Q: What does r2SCAN+rVV10 with HSE06 band edges give for a molybdenum disulfide/HfSSe heterobilayer?
A: The electron barrier from the lower sheet into the upper is 0.618 eV.

Task: estimate the r2SCAN+rVV10 with HSE06 band edges result for a PtTeS/PtTeSe heterobilayer.
Answer: electron barrier from the lower sheet into the upper -0.571 eV

Task: estimate the r2SCAN+rVV10 with HSE06 band edges result for ZrSSe on PtSSe.
Answer: electron barrier from the lower sheet into the upper -0.989 eV

Q: What does r2SCAN+rVV10 with HSE06 band edges give for a MoSSe/zirconium disulfide heterobilayer?
A: The electron barrier from the lower sheet into the upper is 1.33 eV.